formula  system  functional  remark  result
interstitial O near the interface of a-SiO2 on a-InGaZnO4 (interface model 2)  1.1 Å from interface 2 in a-SiO2, coordinated by 1 In and 1 O in the +1 charge state and by 3 In in the -2 charge state  HISS  one site in one model; a metastable level in HSE06; includes a wider rearrangement of the stack; the defect moves or rebonds away from this site; not converged with the cell's size; the same calculation in HSE06 missed its lab check  (-1/-2) charge transition level above the a-InGaZnO4 VBM 1.51 eV
N-on-O substitutional defect near the amorphous Al2O3/amorphous InGaZnO4 heterointerface  6.5 Å into the a-InGaZnO4 from interface 1  r2SCAN meta-GGA  one site in one model; a metastable level in HSE06; the glass itself may hold the carrier; includes a wider rearrangement of the stack; a lower state of another sort isn't counted; an unsure charge correction; its depth differs with its charge; the same calculation in HSE06 missed its lab check  (+5/+4) charge transition level above the a-InGaZnO4 VBM 1.33 eV